{"formula": "Cu3TaS3Te", "sg": "R3m", "xc": "DFT-PBEsol", "min. optical phonon freq. at Γ (imag. as negative) [1/cm]": 80.01, "average high-frequency dielectric constant": 7.437, "lattice thermal conductivity at 300 K, averaged over x, y and z [W/m·K]": 5.083, "phonon thermal conductivity κph in the plane normal to c at 300 K [W/m·K]": 5.028, "lattice thermal conductivity parallel to c (300 K) [W/m·K]": 5.193, "mean phonon thermal conductivity κph at 300 K, excluding phonon-isotope scattering [W/m·K]": 5.148}